DFT results

## perovskite CaZrO3, stress-free, space group Pnma
r²SCAN+rVV10 results
remark: not checked against measurements
mean distance between calcium and its coordinating neighbours: 2.438 angstrom
effective coordination number of Ca: 6.3
mean distance between zirconium and its coordinating neighbours: 2.098 angstrom
effective coordination number of Zr: 6